{"formula": "AgScS₂", "sg": "R3m", "xc": "r2SCAN shifted to the HSE06 gap", "theoretical excess of the optical onset over the energy gap [eV]": 0.70, "direct-transition absorption onset at α = 10 × 10⁴ cm⁻¹ [eV]": 3.16, "absorption coefficient at 589 nm from direct transitions [per μm]": 0.00, "ideal solar cell efficiency η (thickness L = 0.5 μm, direct absorption) [%]": 2.5}